Simulation summary

With HSE06 on r2SCAN geometries, we obtain for an O atom (bonded to 1 In and 2 Zn; 3.60 Å from the defect) at an O vacancy (charge 0; the missing O was bonded to 1 In, 1 Ga and 1 Zn; nearest metals In at 1.7 Å, Ga at 1.7 Å, Zn at 2.4 Å, Ga at 3.0 Å and Zn at 3.7 Å) in amorphous InGaZnO4 of low density (4.75 g/cm³) (remark: such values missed their lab check; a learned potential made the glass) a C_Q(¹⁷O) of 5.67 MHz.
Calculations on an O atom (bonded to 4 Zn at 1.94 to 2.24 Å) in amorphous ternary oxide containing indium and zinc in a mole ratio of 1 to 5 (quenched structure 2, no defects) with HSE06 on r2SCAN geometries (remark: such values missed their lab check; a learned potential made the glass) yield a C_Q(¹⁷O) of 3.10 MHz.
With HSE06 on r2SCAN geometries, we obtain for an O atom (bonded to 1 In, 1 Ga and 2 Zn; 2.57 Å from the defect) at an O vacancy holding one H (charge -1; as H on metal; the missing O was bonded to 2 In and 1 Zn; nearest metals In at 1.6 Å, In at 2.1 Å, In at 2.2 Å, Zn at 2.6 Å and Zn at 3.1 Å) in a-In–Ga–Zn–O with cation ratio In:Ga:Zn = 3:1:1 (remark: such values missed their lab check; a learned potential made the glass; it may ionize in a larger cell; metals trap two of the electrons, and in HSE06 such forms are almost never as stable as charge +1) a C_Q(¹⁷O) of -3.52 MHz.
With LAK on r2SCAN geometries, we obtain for an O atom (bonded to 3 In and 1 Ga; 2.38 Å from the defect) at an O vacancy holding two H (charge +2; as one H on metal and a hydroxyl; the missing O was bonded to 1 In and 2 Ga; nearest metals Ga at 1.7 Å, Ga at 2.2 Å, In at 2.4 Å, In at 3.2 Å and Ga at 3.4 Å) in amorphous ternary oxide containing indium and gallium in a mole ratio of 3 to 1 (remark: such values missed their lab check; a learned potential made the glass; includes a lasting rearrangement of the glass) a C_Q(¹⁷O) of -2.80 MHz.
With DFT (r2SCAN), we obtain for an O atom (bonded to 2 In and 2 Zn at 2.03 to 2.21 Å) in a-In–Ga–Zn–O with cation ratio In:Ga:Zn = 1:1:2 (quenched structure 1, no defects) (remark: such values missed their lab check; a learned potential made the glass) a C_Q(¹⁷O) of 4.49 MHz and an asymmetry parameter η of the electric field gradient tensor of 0.78.
With LAK on r2SCAN geometries, we obtain for an O atom (bonded to 1 In, 1 Ga and 2 Zn; 2.61 Å from the defect) at an O vacancy holding two H (charge 0; as two H on metals; the missing O was bonded to 1 In, 1 Ga and 1 Zn; nearest metals Ga at 2.2 Å, Zn at 2.2 Å, In at 2.3 Å, Zn at 3.3 Å and Zn at 3.5 Å) in amorphous In-Ga-Zn oxide (In:Ga:Zn = 1:3:6) (remark: such values missed their lab check; a learned potential made the glass) a C_Q(¹⁷O) of 2.79 MHz.
With DFT (r2SCAN), we obtain for an O atom (bonded to 1 In, 1 Ga and 1 Zn; 2.92 Å from the defect) at interstitial H (charge +1; as a hydroxyl; nearest metals Zn at 2.5 Å, In at 2.5 Å, In at 2.6 Å, Ga at 2.7 Å and In at 3.1 Å) in amorphous In-Ga-Zn oxide (In:Ga:Zn = 2:1:1) (remark: such values missed their lab check; a learned potential made the glass) a C_Q(¹⁷O) of 3.94 MHz and an asymmetry parameter η of the electric field gradient tensor of 0.51.
With LAK on r2SCAN geometries, we obtain for an O atom (bonded to 3 Ga at 1.85 to 1.95 Å) in Ga₂O₃ in the amorphous phase (quenched structure 4, no defects) (remark: such values missed their lab check; a learned potential made the glass) a C_Q(¹⁷O) of 4.42 MHz.
With r2SCAN with semicore states, we obtain for an O atom (bonded to 2 In, 1 Ga and 1 Zn at 1.81 to 2.48 Å) in amorphous In-Ga-Zn oxide (In:Ga:Zn = 3:1:2) (defect-free, quenched sample 2) (remark: such values missed their lab check; a learned potential made the glass) a C_Q(¹⁷O) of -2.99 MHz.
Calculations on an O atom (bonded to 3 Ga; 3.69 Å from the defect) at an O vacancy (charge +2; the missing O was bonded to 2 Ga and 2 Zn; nearest metals Ga at 2.2 Å, Ga at 2.4 Å, Zn at 2.5 Å, Zn at 2.7 Å and Ga at 3.0 Å) in amorphous Ga-Zn oxide (Ga:Zn = 5:1) with DFT (r2SCAN) (remark: such values missed their lab check; a learned potential made the glass; includes a lasting rearrangement of the glass) yield a C_Q(¹⁷O) of -4.43 MHz and an asymmetry parameter η of the electric field gradient tensor of 0.89.
Calculations on an O atom (bonded to 2 In, 1 Ga and 1 Zn; 2.67 Å from the defect) at interstitial H (charge -1; as H on metal; nearest metals In at 1.8 Å, In at 2.2 Å, Zn at 2.4 Å, In at 2.5 Å and In at 3.1 Å) in a-In–Ga–Zn–O with cation ratio In:Ga:Zn = 4:2:3 with DFT (r2SCAN) (remark: such values missed their lab check; a learned potential made the glass; usually not the lowest form at this charge) yield a C_Q(¹⁷O) of -2.61 MHz and an asymmetry parameter η of the electric field gradient tensor of 0.15.
With LAK on r2SCAN geometries, we obtain for an O atom (bonded to 2 In and 1 Ga; 2.87 Å from the defect) at interstitial H (charge -1; as a hydroxyl; nearest metals In at 2.6 Å, In at 2.6 Å, Zn at 2.7 Å, In at 2.8 Å and In at 2.8 Å) in amorphous In-Ga-Zn oxide (In:Ga:Zn = 4:1:1) (remark: such values missed their lab check; a learned potential made the glass; metals trap two of the electrons, and in HSE06 such forms are almost never as stable as charge +1) a C_Q(¹⁷O) of 4.67 MHz.
With r2SCAN with semicore states, we obtain for an O atom (bonded to 1 Ga and 2 Zn at 1.86 to 1.91 Å) in a-In–Ga–Zn–O with cation ratio In:Ga:Zn = 1:3:2 (quenched structure 4, no defects) (remark: such values missed their lab check; a learned potential made the glass) a C_Q(¹⁷O) of 4.42 MHz.
Calculations on an O atom (bonded to 2 In and 2 Zn; 3.13 Å from the defect) at interstitial H (charge -1; as H on metal; nearest metals Zn at 1.6 Å, In at 1.9 Å, Zn at 2.7 Å, Zn at 2.8 Å and Zn at 2.8 Å) in amorphous In-Zn oxide (In:Zn = 1:2) with HSE06 on r2SCAN geometries (remark: such values missed their lab check; a learned potential made the glass; the structure isn't a minimum in HSE06; usually not the lowest form at this charge) yield a C_Q(¹⁷O) of -3.09 MHz.
With r2SCAN with semicore states, we obtain for an O atom (bonded to 2 In and 1 Ga at 1.80 to 2.10 Å) in amorphous In-Ga-Zn oxide (In:Ga:Zn = 2:2:1) (defect-free, quenched sample 2) (remark: such values missed their lab check; a learned potential made the glass) a C_Q(¹⁷O) of 5.21 MHz.
Calculations on an O atom (bonded to 4 In; 3.22 Å from the defect) at an O vacancy (charge 0; the missing O was bonded to 3 In; nearest metals In at 1.5 Å, In at 1.8 Å, In at 3.0 Å, In at 3.6 Å and In at 3.7 Å) in In₂O₃ in the amorphous phase with LAK on r2SCAN geometries (remark: such values missed their lab check; a learned potential made the glass) yield a C_Q(¹⁷O) of -1.79 MHz.
Calculations on an O atom (bonded to 3 In and 1 Ga; 2.80 Å from the defect) at interstitial H (charge -1; as a hydroxyl; nearest metals Ga at 2.3 Å, In at 2.4 Å, In at 2.6 Å, Zn at 2.7 Å and In at 2.9 Å) in a-In–Ga–Zn–O with cation ratio In:Ga:Zn = 2:1:2 with DFT (r2SCAN) (remark: such values missed their lab check; a learned potential made the glass; metals trap two of the electrons, and in HSE06 such forms are almost never as stable as charge +1) yield a C_Q(¹⁷O) of -2.63 MHz and an asymmetry parameter η of the electric field gradient tensor of 0.59.
Calculations on an O atom (bonded to 1 In and 2 Ga at 1.84 to 2.17 Å) (the higher in coupling of 2 such) in amorphous In-Ga oxide (In:Ga = 1:2) (defect-free, quenched sample 1) with LAK on r2SCAN geometries (remark: such values missed their lab check; a learned potential made the glass) yield a C_Q(¹⁷O) of 4.11 MHz.
Calculations on an O atom (bonded to 1 In and 2 Ga; 2.82 Å from the defect) at interstitial H (charge +1; as a hydroxyl; nearest metals Ga at 2.5 Å, Ga at 2.6 Å, Ga at 2.6 Å, In at 2.8 Å and In at 2.9 Å) in amorphous ternary oxide containing indium and gallium in a mole ratio of 2 to 1 with LAK on r2SCAN geometries (remark: such values missed their lab check; a learned potential made the glass) yield a C_Q(¹⁷O) of 4.21 MHz.
With DFT (r2SCAN), we obtain for an O atom (bonded to 4 Zn; 2.58 Å from the defect) at an O vacancy holding two H (charge 0; as two H on metals; the missing O was bonded to 1 In and 3 Zn; nearest metals Zn at 1.9 Å, Zn at 2.1 Å, Zn at 2.3 Å, In at 2.6 Å and Zn at 3.1 Å) in a-In–Ga–Zn–O with cation ratio In:Ga:Zn = 1:1:4 (remark: such values missed their lab check; a learned potential made the glass) a C_Q(¹⁷O) of -2.22 MHz and an asymmetry parameter η of the electric field gradient tensor of 0.24.
With LAK on r2SCAN geometries, we obtain for an O atom (bonded to 1 In and 3 Ga at 1.89 to 2.18 Å) in amorphous In-Ga oxide (In:Ga = 1:1) (defect-free, quenched sample 3) (remark: such values missed their lab check; a learned potential made the glass; the sign means little, as η is near 1) a C_Q(¹⁷O) of -2.67 MHz.
With DFT (r2SCAN), we obtain for an O atom (bonded to 4 In; 3.23 Å from the defect) at interstitial H (charge -1; as H on metal; nearest metals In at 1.9 Å, In at 2.2 Å, In at 2.5 Å, In at 3.4 Å and In at 3.6 Å) in a-In–Ga–Zn–O with cation ratio In:Ga:Zn = 10:1:1 (remark: such values missed their lab check; a learned potential made the glass; usually not the lowest form at this charge; includes a lasting rearrangement of the glass) a C_Q(¹⁷O) of 1.83 MHz and an asymmetry parameter η of the electric field gradient tensor of 0.81.